MgHgS2 in #160, Tl_{Hg} center, biaxial ε∥ = +1.5% in (0001) ({111} in cubic indices), 1/7 substitution | PBEsol | ΔE_sub: 0.5 eV
dizirconium silicide in #140 | vdW-DF-cx (remark: doubtful: it includes the strain energy of another functional's geometry) | enthalpy of formation: -0.8 eV per atom [measured: formation enthalpy = -210 kJ/mol (298 K)]
LaY3Se4 in #221 | LDA (VWN) | electronic density of states near the Fermi level (within about 0.4 eV): 0.500 states/eV per atom
In2Al2P3As in #6 | PBE+D3 (remark: doubtful: it includes the strain energy of another functional's geometry) | enthalpy of formation: -0.4 eV per atom
Si5C3Ge2 in C2, neutral Si vacancy (site 2 of 3), 30-atom cell, from the pure elements | SevenNet-l3i5 (machine-learned potential) | formation enthalpy: 1.2 eV
GeSb2Se2Te2, As substituting for Te (site 1 of 2) in a sheet, 1 in 8 | LDA (remark: doubtful) | workfunction: 5.9 eV
TiN, (11-20) film, about 7 Å thick, with Cr for the outermost Ti | PBE | workfunction: 4.2 eV
Na3Sc3Ag6As4P2 in #150, Va_{P}⁰ center, 36-atom supercell | PBE (remark: doubtful: the moment doesn't fit the electron count, so bands are partly filled on this k-mesh) | net μ_spin per cell: 0.778 μ_B | maximum site-projected spin moment: 0.110 μ_B
cristobalite silica in #92 | r2SCAN (remark: doubtful: it includes the strain energy of another functional's geometry) | enthalpy of formation: -3.0 eV per atom [measured: formation enthalpy = -909.5 kJ/mol, or -3.142 eV/atom (α-cristobalite, 298 K)]
SnSi5Ge6 in #8 | PBEsol | lattice parameter a: 13.23 Å | b lattice parameter: 3.993 Å | c-axis lattice parameter: 11.29 Å
SiGe2N4(010) in #11, t_film = 7.6 Å | PBEsol | IP: 5.9 eV
Ca2OsH6(111) in #225, t_film = 4.1 Å | PBEsol | IP: 3.8 eV